Computed values

crystal  symmetry  case  theory  remark  result
(111) crystal plane of beta-phase PbF2, as a surface  -  ligand transfer F* + SiCl2(CH3)2 → Cl* + SiFCl(CH3)2, which hands Cl to a top Pb atom (originally bonded to 7 F), simulation cell with a 1.35 nm² cross-section parallel to the surface  HSE06-D3(BJ)//r2SCAN+rVV10  not checked against measurements; may include a rearrangement of the surface  energy change from the most tightly bound state found to the separated products 0.77 eV
hydroxylated α-Al2O3(0001), with 5.1 terminal OH and 5.1 bridging OH per nm²  -  adsorbed product of the step O-H* + SiH3(NiPr2) → O-SiH3* + HNiPr2, coverage 0.73 per nm²  r2SCAN on r2SCAN+rVV10 geometries  the product may have lower forms  ΔE_vac (adsorbate-covered minus adsorbate-free surface) 0.14 eV
MgO  Fm-3m  N on O's site next to N on O's site, charge +2, spin 1, about D2h symmetry, nucleus: O with 6 Mg at 2.06 to 2.17 Å, 3.41 Å from the atom with the most spin, mean of 8 alike  PBEsol on HSE06 geometries  -  ¹⁷O isotropic hyperfine coupling constant -0.40 MHz; ¹⁷O anisotropic HFCC A_aniso (A∥ = A_iso + 2A_aniso) -0.46 MHz; nuclear quadrupole coupling constant of ¹⁷O -0.79 MHz; site spin magnetisation (Voronoi-cell integration) 0.004 electrons
aqueous cleavage of the Si-O bond of Si(OSi(OH)3)(OH)2-OSi(OH)3 (a cluster model of SiO2) by water (helped by H3PO4)  -  3 extra explicit H2O, [etchant] = 1 M, associative alternative to the lowest pathway found  ωB97M-V/SMD//B3LYP-D4  this method missed its lab check  Δ‡G at 25 °C (greatest increase from the reactants or any preceding local minimum) 81.6 kJ/mol
α-cristobalite SiO2(101) surface with 4.9 single silanol groups/nm²  -  reaction O-In(NMe2)2* + H2O → O-In(NMe2)(OH)* + HNMe2 (co-reactant's ligand exchange; following O-H* + In(NMe2)3 → O-In(NMe2)2* + HNMe2; the grafted In is bonded to one O and one OH of the surface), calculated in a cell of 1.63 square nanometers  r2SCAN+rVV10  not checked against measurements; the starting surface has a lower form  initial-state adsorption energy ΔE_ads (negative if energetically favourable) -0.81 eV; E(separated products) − E(separated reactants) -0.18 eV; E(adsorbed products before desorption) − E(separated reactants) -1.10 eV; desorption energy E_des of the gaseous product 0.92 eV
ordered Hf0.5Zr0.5O2  Pc, no. 7  Ga–C complex (Ga_Hf–C_O), polar orthorhombic phase, Hf and Zr in alternate (001) planes, charge +3, at a 3-fold site of O, C1 symmetry, local vibrational mode: the highest of 4  r2SCAN meta-GGA  the structure may be metastable in r2SCAN  kinetic energy distribution (KED) fraction for the C atom in the defect 0.76; normalized kinetic energy distribution (KED) weight in the mode for a neighboring O atom 1.40 Å away from the defect's C 0.10; normalized kinetic energy distribution (KED) weight in the mode for a neighboring O atom 1.43 Å away from the defect's C 0.07; normalized kinetic energy distribution (KED) weight in the mode for a neighboring O atom 1.44 Å away from the defect's C 0.04
gaseous Bi(OMe)2  -  name: dimethoxobismuth  G0W0@ωB97X-D3(BJ)//ωB97X-D3(BJ)  not checked against measurements  negative of the energy of occupied level 13 relative to vacuum, counted from the highest, degenerate levels grouped 18.3 eV; negative of the energy of occupied level 14 relative to vacuum, counted from the highest, degenerate levels grouped 18.9 eV; negative of the energy of occupied level 15 relative to vacuum, counted from the highest, degenerate levels grouped 21.7 eV; negative of the energy of occupied level 16 relative to vacuum, counted from the highest, degenerate levels grouped 22.0 eV; negative of the energy of occupied level 17 relative to vacuum, counted from the highest, degenerate levels grouped 29.8 eV
amorphous In-Ga-Zn oxide (In:Ga:Zn = 3:2:1)  -  O atom (bonded to 3 In and 1 Ga; 3.37 Å from the defect) at interstitial H (charge -1; as a hydroxyl; nearest metals In at 2.6 Å, In at 2.6 Å, Ga at 2.7 Å, In at 2.7 Å and Ga at 3.0 Å)  HSE06 on r2SCAN geometries  such values missed their lab check; a learned potential made the glass; it may ionize in a larger cell; metals trap two of the electrons, and in HSE06 such forms are almost never as stable as charge +1  C_Q(¹⁷O) -1.27 MHz
bare Si(100), with buckled dimers (p(2×2))  -  F atom (in FS; bonded to S) of reacted SF4 (split into FS (on Si) and 3 × F (on Si)), coverage 0.85 per nm²  HSE06 ΔSCF on r2SCAN+rVV10 geometries  not checked against measurements; other products may be lower; less sure, as electrons probably drifted into a level that the hole pulls down  core-level F 1s binding-energy shift relative to F bonded to S in gaseous SF4, a mean over 4 such atoms -4.05 eV
short-circuited metal-ferroelectric-metal stack of orthorhombic Pca2_1 Hf0.5Zr0.5O2(001) with NiO2-terminated LaNiO3(001) on both sides  -  8 cation planes thick, ordered alloy, cubic perovskite LaNiO3 strained to fit the film, abrupt single-domain model, polarization counted from cubic fluorite  spin-polarized r2SCAN+rVV10 on geometries relaxed without spin  the same calculation in HSE06 missed its lab check; the electrode is strained by up to 6.2%; an electrode reconstructed; a band edge is near the Fermi level in r2SCAN+rVV10, so carriers may spill into the film  hole SBH at the interface on the tail side of the polarization vector 0.09 eV; hole injection barrier at the electrode to which the polarization points 0.22 eV
HCOOH* → HCOO* + H* on Ir(211) at an hfac precoverage of 1.6 nm⁻²  -  1.82 nm² cell, hfac: hexafluoroacetylacetonate  RPBE//rev-vdW-DF2  not checked against measurements  ΔE of reaction with adsorbates at infinite separation -0.77 eV
V_Ga near the interface of SiO2 on the polar faces of Al0.25Ga0.75N  -  5.8 Å deep in Al0.25Ga0.75N, measured from interface 1 (metal-polar (0001) face of Al0.25Ga0.75N against SiO2), 4 N neighbours  HSE06 hybrid DFT  one site in one model; the defect moves or rebonds away from this site; includes a wider rearrangement of the stack; not converged with the cell's size; an unsure charge correction; this method missed its lab check; includes rebonding  defect transition level above the valence band of Al0.25Ga0.75N for charge +4 → +3, without lattice relaxation after the transition 1.05 eV; Franck-Condon shift in the final state of the +4 → +3 charge transition 0.77 eV; defect transition level above the valence band of Al0.25Ga0.75N for charge +3 → +4, without lattice relaxation after the transition -0.52 eV; Franck-Condon shift in the final state of the +3 → +4 charge transition 0.80 eV; ΔQ (+4/+3) 15.8 amu^½ Å
aqueous, acetic acid-promoted hydrolysis of the Si–N linkage of the silicon nitride cluster Si(NHSiH3)2F–NHSiH3  -  associative attack at 1 molar etchant, with 3 more water molecules included explicitly  r2SCAN-D4/SMD//B3LYP-D4  this method missed its lab check  relative Gibbs energy of the pre-reactive complex (25 °C, separated reactants as zero) 19.7 kJ/mol; Gibbs free energy of the first transition state (Si-O bond formation) relative to the separated reactants at 25 °C 39.2 kJ/mol; Gibbs free energy at 25 °C of adduct intermediate Int1 referenced to the infinitely separated reactants 28.7 kJ/mol; ΔG of TS2 vs. separated reactants (H transfer, 25 °C) 29.3 kJ/mol; Gibbs free energy of the second intermediate (adduct) relative to the separated reactants at 25 °C 20.7 kJ/mol; G_rel of the 3rd intermediate (adduct, T = 25 °C, zero at isolated reactants) 6.9 kJ/mol
hydroxyl-terminated monoclinic ZrO2 (-111) (terminal OH: 2.3 nm⁻², bridging OH: 2.3 nm⁻², H2O: 2.3 nm⁻²)  -  C atom (in C9H24HfN3; bonded to 3 H and N; one of 3 alike) of the adsorbed product of the step O-H* + Hf(NEtMe)4 → O-Hf(NEtMe)3* + HNEtMe, adsorbed at an areal density of 0.75/nm²  HSE06 ΔSCF on r2SCAN+rVV10 geometries  its lab check passed, but had no case like this; the product may have lower forms  E_B(C 1s) (adsorbate-free surface E_vac = 0, calibrated to one experimental line) 290.09 eV
amorphous indium-zinc oxide (1:2 In:Zn)  -  O atom (neighbours Zn at 1.92 Å (which has 4 O), Zn at 1.94 Å (3 O), Zn at 2.05 Å (4 O), In at 2.14 Å (6 O); 2.52 Å from the defect) at an O vacancy (charge 0; the missing O was bonded to 2 In and 2 Zn; nearest metals Zn at 1.7 Å, In at 1.8 Å, In at 2.1 Å, Zn at 2.9 Å and Zn at 3.5 Å)  r2SCAN with half a core hole  such values missed their lab check; a learned potential made the glass; it may ionize in a larger cell  O K-edge onset energy relative to that of the same atom in the defect-free cell -0.31 eV; defect-induced shift of the same atom's O K-edge absorption centroid -0.30 eV
reaction Al(C2H5)3(g) + 1/2 [Cu(Me-amd)]2(g) → Cu(s) + Al(Me-amd)(C2H5)2(g) + C2H4(g) + 1/2 H2(g)  -  Me-amd: N,N'-dimethylacetamidinate  RPBE//rev-vdW-DF2  this method missed its lab check, putting depositions too far uphill  ΔE_elec of reaction -0.99 eV; Gibbs free energy of reaction at 200 °C and 1 bar partial pressure of each gas -1.78 eV; Gibbs free energy of reaction at 300 °C and 1 bar partial pressure of each gas -1.92 eV; Gibbs free energy of reaction at 400 °C and 1 bar partial pressure of each gas -2.05 eV
polar orthorhombic (Pca21) HfO2 with Er on 6.25% of the cation sites and compensating vacancies on 1.56% of the O sites  -  (111) film at 0% biaxial strain, one quasi-random Hf30Er2O63 cell, lowest unconstrained path found for polarization reversal in 32 formula units  r2SCAN+rVV10  not checked against measurements  transition-state energy for polarization switching, relative to the initial polar state 51.9 meV per formula unit
binding of C10H12N2O8⁴⁻ to [Au(H2O)4]³⁺ in water to give [Au(C10H13N2O8)(OH)]⁻ and 3 H2O  -  ligand, in any protonation state: ethylenediaminetetraacetate  LC-ωPBE-D3(BJ)/SMD//B3LYP-D4 with no outer waters  the same calculation in ωB97M-V/SMD missed its lab check; the method's mean absolute error on like measurements is 10.4 log units  log10 of the association constant at 25 °C 84.3
the fifth transition state in the aqueous cleavage of the Si-O bond of SiF3-OSiH3 (a cluster model of SiO2) by OH⁻  -  6 further explicit waters, etchant at 1 mol/L, associative path; at this point: Si-O breaks  B3LYP-D4/C-PCM  -  Si–O distance to the leaving group 2.474 Å; unsigned wavenumber of the imaginary mode 70 cm-1
Mo(110), with half a layer of O in threefold hollows (2×1)  -  O atom (in C9H21O3Ti; bonded to C and Ti, and to Mo of the surface) of reacted Ti(OiPr)4 (split into C9H21O3Ti (on Mo and O) and C3H7O (on Mo)), coverage 0.55 per nm²  PBEsol ΔSCF on r2SCAN+rVV10 geometries  not checked against measurements; other products may be lower  core-level O 1s binding-energy shift (relative to O bonded to C and Ti in gaseous Ti(OiPr)4, after adding the adsorbate-free surface's work function) 0.06 eV
clean (110) surface of InP  -  reaction InCl(g) → InCl* (adsorption of a growth species), calculated in a cell of 1.47 square nanometers  r2SCAN+rVV10  -  change in the cell's outward dipole (with the molecule adsorbed, from the slab before adsorption) 0.04 e Å
the gas-phase dissociative ionization e⁻ + Cr(CO)5(PF3) → Cr(CO)4(PF3)⁺ + CO + 2 e⁻  -  -  B2GP-PLYP-D3(BJ)//ωB97X-D3(BJ)  not checked against measurements; the double hybrid and the other functionals disagree; a ground state's spin is unsure  thermochemical threshold at 0 K 11.02 eV
Re  P63/mmc, no. 194  tensile axis ∥ [10-10], all other σ_ij = 0  RPBE  not checked against measurements; in r2SCAN the structure is unstable, or nearly so, even before it's strained; earlier instabilities weren't tested  ε_eng at peak tensile stress 22.5 %
a-InGaZnO (In:Ga:Zn = 3:1:2)  -  In atom (bonded to 6 O; 3.62 Å from the defect) (the lower in coupling of 2 such) at interstitial H (charge -1; as H on metal; nearest metals Ga at 1.7 Å, In at 1.9 Å, In at 2.3 Å, Zn at 3.2 Å and Ga at 3.5 Å)  HSE06 on r2SCAN geometries  such values missed their lab check, which had only other elements; a learned potential made the glass; usually not the lowest form at this charge  QCC C_Q for In-115 -303 MHz
Co (0001) surface, no adsorbates  -  etch step SF6(g) → F (on 3 Co) + SF5 (on 2 Co), where the SF5 is held only through its F, with no bond from its S to the surface (SF6 breaking its S-F bond), simulation cell with a 0.84 nm² cross-section parallel to the surface  rev-vdW-DF2//r2SCAN+rVV10  not checked against measurements  initial-state adsorption energy E_ads (negative values indicate binding) -0.18 eV; ΔE from the separated reactants to the product -2.55 eV
N-adsorbed Nb(110) (θ = 3.3 N/nm², initially adsorbate-free surface)  -  reaction N(g) → N(surface), simulation cell with a 0.92 nm² cross-section parallel to the surface  RPBE//r2SCAN+rVV10  r2SCAN+rVV10 missed its lab check  mean ΔE_rxn from zero up to this coverage -7.30 eV
HfO2  Pca21  interstitial H next to interstitial O, charge -1, at a 3-fold site of O, C1 symmetry, local vibrational mode: the 2nd highest of 3, a bend or wag of H across its bond to O  r2SCAN meta-GGA  -  harmonic ¹⁶O → ¹⁸O isotope shift for the defect O atom -2.8 cm-1
HF2⁻-mediated Sn–O bond scission in the SnO2 model cluster SnF3-OSn(OH)3 in water  -  3 extra explicit H2O, [etchant] = 1 M, incoming ligand coordinates to the metal first  ωB97M-V/C-PCM//B3LYP-D4  this method missed its lab check; the change with temperature is unreliable; the metal has fewer neighbors than in many solids, so may react far more easily than its film; the metal may hold too few waters; ωB97M-V's barriers on metals are below measured ones; forms with a further bridge, which can be much lower, were left out  log10 of the per-bond transition state theory rate in s⁻¹ at 80 °C in 1 M etchant 1.0
amorphous indium-gallium oxide (1:2 In:Ga)  -  O atom (bonded to 1 In and 2 Ga; 2.61 Å from the defect) at an O vacancy holding one H (charge -1; as H on metal; the missing O was bonded to 2 In and 2 Ga; nearest metals In at 1.8 Å, Ga at 2.0 Å, In at 2.1 Å, Ga at 2.5 Å and Ga at 3.7 Å)  r2SCAN meta-GGA  not checked against measurements; a learned potential made the glass; metals trap two of the electrons, and in HSE06 such forms are almost never as stable as charge +1; without the cell's charged background, about 0.2 eV higher per unit of positive charge; with the core hole its sign may differ  O 1s binding energy shift in the initial-state approximation, relative to the O mean in the pristine film 0.39 eV; initial-state O 1s core-level shift (CLS) from the same atom's binding energy in the pristine structure 0.21 eV
reaction Ru(dmpd)2* → Ru(dmpd)* + dmpd* on Ru(0001) precovered with 0.6 dmpd per nm²  -  1.59 nm² cell, dmpd: 2,4-dimethylpentadienyl  rev-vdW-DF2  this method missed its lab check on clean surfaces' barriers; the path may rise further; only an estimate, as no saddle converged  activation barrier relative to the adsorbed reactant 1.16 eV
c-BN  -  Mg–C complex (Mg_B–C_B), charge +1, spin 1/2, about Cs symmetry, nucleus: N with 3 B at 1.50 to 1.51 Å and 1 Mg at 1.83 Å, 3.02 Å from the atom with the most spin, mean of 2 alike  HSE06 hybrid DFT  -  nitrogen-14 hyperfine interaction tensor eigenvalue closest to zero -0.90 MHz; principal component of A(¹⁴N) with the second-largest magnitude -0.93 MHz; largest-magnitude principal value of the ¹⁴N hyperfine tensor 6.22 MHz; part of the ¹⁴N hyperfine constant a_iso due to core-electron spin polarization -2.26 MHz
(100)-oriented Si0.5Ge0.5 in the 2×1 dimer reconstruction with one chemisorbed Cl at every dimer atom  -  surface Si atom (bonded to Cl, Si and 2 Ge, and to N of the adsorbate; 1.9 Å below the adsorbate-free surface's top heavy atom) beside intact adsorbed aniline, adsorbed at an areal density of 0.82/nm²  r2SCAN on r2SCAN+rVV10 geometries  one random arrangement of the alloy  net Bader charge of the silicon atom in the ground state 1.17 e; Bader charge on Si in the core-hole state, including the charge of the hole 0.18 e